DFT results

NbW2MoS8 (Pmm2), neutral S-on-W antisite (site 1 of 2), 24-atom cell / r2SCAN+D3(BJ) / average displacement of first-nearest-neighbor atoms away from the defect site: 0.073 Å / largest atomic shift in the host crystal: 0.166 Å
ScTaFeCo (P4mm), neutral Co-on-Ta antisite, 32-atom cell / GGA-PBE / average displacement of first-nearest-neighbor atoms away from the defect site: 0.035 Å / largest atomic shift in the host crystal: 0.119 Å
GeSi9 (R3m, no. 160), neutral V_Si center (site 6 of 9), supercell of 40 atoms / GGA-PBEsol / average displacement of first-nearest-neighbor atoms away from the defect site: -0.338 Å / largest atomic shift in the host crystal: 0.737 Å
Al2SeS (P-6m2, no. 187), neutral Al_Se center, supercell of 32 atoms / PBE+D3(BJ) / average displacement of first-nearest-neighbor atoms away from the defect site: 0.337 Å / largest atomic shift in the host crystal: 0.409 Å
Ga3In3PAs5 (R3, no. 146), neutral V_As center (site 3 of 3), supercell of 24 atoms / GGA-PBEsol / average displacement of first-nearest-neighbor atoms away from the defect site: -0.290 Å / largest atomic shift in the host crystal: 1.055 Å
WMoSe2Te2 (P-6m2), neutral W vacancy, 24-atom cell / rev-vdW-DF2 / average displacement of first-nearest-neighbor atoms away from the defect site: 0.031 Å / largest atomic shift in the host crystal: 0.097 Å
MoWGeSi3 (P4mm, no. 99), neutral W_Ge center, supercell of 24 atoms / GGA-PBEsol / average displacement of first-nearest-neighbor atoms away from the defect site: 0.001 Å / largest atomic shift in the host crystal: 0.025 Å
Al3GaMg2O8 (P1, no. 1), neutral V_O center (site 7 of 8), supercell of 28 atoms / r2SCAN meta-GGA / average displacement of first-nearest-neighbor atoms away from the defect site: -0.133 Å / largest atomic shift in the host crystal: 0.227 Å
Al2GaIn2P5 (Cm, no. 8), neutral In_Al center (site 1 of 2), supercell of 30 atoms / r2SCAN meta-GGA / average displacement of first-nearest-neighbor atoms away from the defect site: 0.142 Å / largest atomic shift in the host crystal: 0.157 Å
Al4GaN5 (R-3m), neutral N vacancy (site 2 of 3), 40-atom cell / GGA-PBEsol / average displacement of first-nearest-neighbor atoms away from the defect site: 0.011 Å / largest atomic shift in the host crystal: 0.032 Å
Hg2CdSeTe2 (P3m1, no. 156), neutral Se_Te center (next to 1 Cd and 3 Hg), supercell of 24 atoms / r2SCAN meta-GGA / average displacement of first-nearest-neighbor atoms away from the defect site: -0.116 Å / largest atomic shift in the host crystal: 0.157 Å
Li4AgF5 (C2/m), neutral Li vacancy (5-fold site), 30-atom cell / GGA-PBEsol / average displacement of first-nearest-neighbor atoms away from the defect site: 0.151 Å / largest atomic shift in the host crystal: 0.222 Å
AlGa4PAs4 (P1, no. 1), neutral V_As center (site 1 of 4), supercell of 30 atoms / GGA-PBE / average displacement of first-nearest-neighbor atoms away from the defect site: -0.255 Å / largest atomic shift in the host crystal: 0.287 Å
WNbS3Te (P3m1), neutral Te vacancy, 24-atom cell / PBE+D3(BJ) / average displacement of first-nearest-neighbor atoms away from the defect site: 0.000 Å / largest atomic shift in the host crystal: 0.516 Å
SnIn3Au2 (R3m, no. 160), neutral Au_In center (site 1 of 3), supercell of 24 atoms / GGA-PBEsol / average displacement of first-nearest-neighbor atoms away from the defect site: 0.041 Å / largest atomic shift in the host crystal: 0.102 Å
Heusler AlFe2V, neutral vanadium on the Fe site, supercell of 32 atoms / GGA-PBEsol / average displacement of first-nearest-neighbor atoms away from the defect site: 0.041 Å / largest atomic shift in the host crystal: 0.052 Å